DFT results

According to HISS, a film, in (100) orientation, of MgHf<sub>2</sub>Ni<sub>2</sub> (about 7 Å thick, orientation given in the ordered crystal's axes, with zirconium in place of the outermost hafnium) has a work function φ of 3.9 eV.
At the vdW-DF-C09 level, monoclinic VSnS<sub>2</sub>Se<sub>2</sub> (space group P2/m, monoclinic) shows a total magnetic moment per atom of 0.1 μB/atom.
At the DFT-PBEsol level, the (100) tetragonal In<sub>4</sub>AlP<sub>4</sub>As surface (space group I-4m2, tetragonal) (film 6.2 angstroms in thickness) shows an electron affinity (EA) of 4.8 eV.
According to r²SCAN+SOC, the (100) surface of Sr2GaSbP (space group P21/m) (7.0 Å film) (remark: doubtful: it includes the strain energy of another functional's geometry) has an E<sub>surf</sub> of 0.3 J/m2.